Calculated properties

Q: What does r2SCAN+Gutzwiller give for ordered PrMn2Ge0.25Si0.75C in Pmm2?
A: The ratio of the Gutzwiller effective mass to the band mass is 1.20.

Task: estimate the PBEsol+Gutzwiller result for TiCrGe in P-62m.
Answer: ratio of the Gutzwiller effective mass to the band mass 1.16, Sommerfeld constant per mole of formula units from the Gutzwiller method 18.5 mJ/(mol K²) and single-axis root-mean-square local moment of the most magnetic atom in the Gutzwiller approximation 1.90 Bohr magnetons

Q: What does r2SCAN+Gutzwiller give for Co2PdZn2 in I4/mmm?
A: The ratio of the Gutzwiller effective mass to the band mass is 1.23 and the single-axis root-mean-square local moment of the most magnetic atom in the Gutzwiller approximation is 1.33 Bohr magnetons.

Task: estimate the r2SCAN+Gutzwiller result for ordered NiCoSe0.5S3.5 in P1.
Answer: ratio of the Gutzwiller effective mass to the band mass 1.19 and single-axis root-mean-square local moment of the most magnetic atom in the Gutzwiller approximation 1.30 Bohr magnetons